DFT results

Sn3O4 (tritin tetroxide) (space group P2_1/c) by r2SCAN+rVV10 -> shear elastic modulus 35 GPa, Young's modulus 81 GPa
Cu18Zn2O15 (space group I-4) by r2SCAN+rVV10 -> shear elastic modulus 21 GPa, Young's modulus 60 GPa
WPt (space group Pmma) by r2SCAN -> shear elastic modulus 159 GPa, Young's modulus 410 GPa
DyFe4Si2 (space group Pnnm) by r2SCAN -> shear elastic modulus 77 GPa, Young's modulus 194 GPa
MoCrAl2Ge2 (space group C2) by r2SCAN -> shear elastic modulus 100 GPa, Young's modulus 241 GPa
MgMoO3 (space group Cmcm) by r2SCAN+U -> shear elastic modulus 91 GPa, Young's modulus 231 GPa
KSrSb (space group P4/nmm) by r2SCAN+rVV10 -> shear elastic modulus 7 GPa, Young's modulus 18 GPa
Ba4Mn3O10 (space group Cmce) by r2SCAN -> shear elastic modulus 57 GPa, Young's modulus 146 GPa
Sc10Ti13N27 (space group C2/m) by r2SCAN -> shear elastic modulus 129 GPa, Young's modulus 318 GPa
WFeB (space group Pnma) by r2SCAN -> shear elastic modulus 176.9 GPa, Young's modulus 440 GPa
MgPdTe (space group P-43m) by r2SCAN+rVV10 -> shear elastic modulus 24 GPa, Young's modulus 65 GPa
Ca3GeS (space group Cmcm) by r2SCAN+rVV10 -> shear elastic modulus 24 GPa, Young's modulus 62 GPa
FeOBr (iron oxybromide) (space group Pca2_1) by r2SCAN+U+rVV10 -> shear elastic modulus 11 GPa, Young's modulus 28 GPa
Fe7Sb10O18Br8 (space group P-1) by r2SCAN+U+rVV10 -> shear elastic modulus 14 GPa, Young's modulus 37 GPa
CaSn8 (space group P-3m1) by r2SCAN -> shear elastic modulus 23 GPa, Young's modulus 58 GPa
SrHgSn (space group F-43m) by r2SCAN+rVV10 -> shear elastic modulus 20 GPa, Young's modulus 53 GPa
V3O4 (space group I4_1md) by r2SCAN+U -> shear elastic modulus 62 GPa, Young's modulus 167 GPa
NaCl-type thorium monocarbide by PBEsol -> shear elastic modulus 74 GPa, Young's modulus 190 GPa
BiIn2Te4 (space group I4/m) by r2SCAN+rVV10 -> shear elastic modulus 14 GPa, Young's modulus 33 GPa
LiBa3Sc2InAs2O5 (space group I-4m2) by r2SCAN -> shear elastic modulus 51 GPa, Young's modulus 126 GPa
Y2BiSe (space group P6_3/mmc) by r2SCAN -> shear elastic modulus 42 GPa, Young's modulus 105 GPa
MgGe2As2 (space group I41/amd) by r2SCAN+rVV10 -> shear elastic modulus 26 GPa, Young's modulus 69 GPa
Rh7IrAl8 (space group P4/mmm) by r2SCAN -> shear elastic modulus 115 GPa, Young's modulus 293 GPa
LaTiRuO6 (space group P312) by r2SCAN+U -> shear elastic modulus 54 GPa, Young's modulus 144 GPa
Sr2CoRh (space group R3m) by PBEsol -> shear elastic modulus 12 GPa, Young's modulus 33 GPa
Li2Tc4O9 (space group C2/c) by r2SCAN -> shear elastic modulus 80 GPa, Young's modulus 203 GPa
ordered Be3As0.5P1.5 (space group I4_1md) by r2SCAN -> shear elastic modulus 73 GPa, Young's modulus 174 GPa
Ba2NiCoN2 (space group C2/m) by r2SCAN -> shear elastic modulus 22 GPa, Young's modulus 58 GPa
KNiO2 (space group C2/m) by r2SCAN+U -> shear elastic modulus 20 GPa, Young's modulus 51 GPa
CuMnFeO4 (space group P4122) by r2SCAN -> shear elastic modulus 59 GPa, Young's modulus 156 GPa
BiSe3 (space group P-31m) by r2SCAN+D4 -> shear elastic modulus 9 GPa, Young's modulus 23 GPa
Sc4C3 (space group I-43d) by r2SCAN -> shear elastic modulus 70 GPa, Young's modulus 176 GPa